Q: What does PBEsol+SOC give for the point defect Pt_Zn in orthorhombic ZnSiN2 (1 of 8 replaced)?
A: The net spin magnetization integrated over the cell is 1.903 μ_B, the largest single-site spin moment (m_max) is 0.967 μ_B and the maximum magnitude of the site-projected orbital moment is 0.403 μ_B.

Task: estimate the LDA result for a neutral Mg vacancy (site 2 of 2) in MgS (space group Pmmn) (72-atom cell).
Answer: net spin magnetization integrated over the cell 1.998 μ_B and largest single-site spin moment (m_max) 0.267 μ_B

Task: estimate the r2SCAN result for Ag substituting for Sr in Sr3Al3Ge2SbO14 (space group P321) (1 in 6).
Answer: net spin magnetization integrated over the cell 1 μ_B and largest single-site spin moment (m_max) 0.404 μ_B

Task: estimate the r²SCAN+rVV10 result for a vanadium substitutional on aluminum in D03 Cu3Al (1 of 8 replaced) (remark: doubtful).
Answer: net spin magnetization integrated over the cell 3.051 μ_B

Q: What does r²SCAN+rVV10 give for the point defect H_O (site 2 of 5) in coesite (SiO2) (1 of 16 replaced)?
A: The net spin magnetization integrated over the cell is 1 μ_B and the largest single-site spin moment (m_max) is 0.215 μ_B.

Q: What does PBEsol give for the point defect Li_i^{×} in Y3AlO6 (space group R-3, rhombohedral) (calculated in a cell of 40 atoms) (remark: doubtful: the moment doesn't fit the electron count, so bands are partly filled on this k-mesh)?
A: The net spin magnetization integrated over the cell is 0.534 μ_B and the largest single-site spin moment (m_max) is 0.017 μ_B.

Q: What does LC-ωPBE give for the point defect Br_O (4-fold site) in hexagonal La2O3 (1 of 27 replaced) (remark: doubtful)?
A: The net spin magnetization integrated over the cell is 1 μ_B.

Task: estimate the EV93 result for a neutral Br interstitial in TaCl3Br (space group Immm) (30-atom cell).
Answer: net spin magnetization integrated over the cell 0.999 μ_B and largest single-site spin moment (m_max) 0.380 μ_B